Computed values

compound, space group, system, functional, remark, result, experimental value
ε-Ag₃Sn, -, -, PBEsol, -, formation energy from the elements -0.05 eV atom⁻¹, formation enthalpy = -16.8 kJ/mol (298 K)
wurtzite HgSe, P63mc, "(11-20) surface, 8.9 Å film", PBE, -, conduction band minimum below the vacuum level 4.66 eV, -
Sn₃GeAsS₂Cl, "Pm, No. 6", -, LDA, -, atomic volume 23.1 Å³ per atom, -
CdHg₄ZnSe₆(010) surface, "Cm, No. 8", 6.4 Å film, PBEsol, -, theoretical minimum direct band gap 0.990 eV, -
BaScO₂I, "Cmcm, No. 63", -, PBEsol, -, formation energy from the elements -2.84 eV atom⁻¹, -
Sc₃AlN₄(11-20) surface, "R-3m, No. 166", 7.8 Å film, PBEsol, -, conduction band minimum below the vacuum level 3.24 eV, -
Janus SnSSe, -, "2D sheet, 1 layer", PBE+D3(BJ), doubtful, ionisation energy 6.29 eV, -
Mg₃ZnO₄, "R-3m, No. 166", "neutral V_Mg center (site 2 of 2), 32-atom cell", PBE, -, "avg. 1NN radial relaxation around the defect (+ outward, − inward) 0.113 Å; maximum displacement of a host atom from its unrelaxed position 0.113 Å", -
Sc2Ti2O7, C2/m, "Mg substituting for Sc, 16.7% Mg", PBE, -, net spin magnetic moment per cell 0.999 μB; highest spin moment of any atom 0.147 μB, -
Ga₅As₃Sb₂(010) surface, "Cm, No. 8", 8.4 Å film, PBE+D3(BJ), -, conduction band minimum below the vacuum level 3.73 eV, -
Bi4InSbTe9, P1, "neutral Te vacancy (site 4 of 9), 30-atom cell, from the pure elements", r2SCAN+D3(BJ), doubtful: it includes the strain energy of another functional's geometry, formation energy E_f 1.54 eV, -
WCr₂P₃(11-20) surface, "P-6m2, No. 187", 6.2 Å film, PBEsol, doubtful, DOS within ~0.2 eV of E_F 1.017 states/eV per atom, -
antifluorite Na2Se, Fm-3m, -, PBEsol, doubtful: it includes the strain energy of another functional's geometry, formation energy from the elements -1.04 eV atom⁻¹, formation enthalpy = -343.2 kJ/mol
BiSbSeTe₂, "R3m, No. 160", "2D sheet, 1 layer", PBE0@PBE, -, theoretical bandgap energy 1.65 eV, -
zinc-blende ZnO, -, -, r2SCAN, -, shear modulus (VRH average) 41.06 GPa; aggregate Young's modulus Y (VRH) 112.9 GPa; stiffness matrix element C11 176.4 GPa; stiffness matrix element C12 137.1 GPa; stiffness matrix element C44 66.94 GPa, "ZnO (P63mc): Young's modulus = 123 GPa (298 K, isotropic average from single-crystal elastic constants); ZnO (wurtzite, P63mc): shear modulus = 43 GPa (single crystal, average computed from measured stiffnesses)"
TiSiO₄, "P2, No. 3", "Ga_Si center (site 2 of 2), 1 in 6", PBEsol, -, net spin magnetic moment per cell 0.999 μB; highest spin moment of any atom 0.137 μB, -
sulvanite-type Cu3TaS4, P-43m, "Ni substituting for Cu, 1 in 12", PBE, -, net spin magnetic moment per cell 0.998 μB; highest spin moment of any atom 0.598 μB, -
Pt₂GeSi, "Pmma, No. 51", -, LDA, -, DOS within ~0.2 eV of E_F 0.183 states/eV per atom, -
Sr₂ZrTiO₆, "I4/m, No. 87", -, LDA, doubtful: it includes the strain energy of another functional's geometry, formation energy referenced to the I4/mcm phases of SrTiO₃ and SrZrO₃ 8.865 meV per atom, -
WMo3, C2/m, "(100) surface, 8.9 Å film", r2SCAN, -, work function φ 4.68 eV, -
3C-GaP, -, "neutral Oᵢ center, 32-atom cell", PBEsol, -, maximum displacement of a host atom from its unrelaxed position 0.467 Å, -
BiSbSe₂Te, "R3m, No. 160", "2D sheet, 3 layers", PBEsol+D3(BJ), -, conduction band minimum below the vacuum level 4.90 eV, -
Si4CGe3, P1, "N substituting for C, 1 in 4", LDA, -, length of lattice vector a 3.738 Å; lattice parameter b 6.341 Å; unit-cell parameter c 6.341 Å; average of the 4 shortest interatomic distances from the doping site 2.122 Å; relative change in volume per atom 0.447 %, -
Bi3SbTe6, Cm, "As substituting for Te (site 3 of 6), 1 in 18", PET-OMat-S (machine-learned potential), doubtful: it includes the strain energy of another functional's geometry, substitution energy E_sub 0.84 eV, -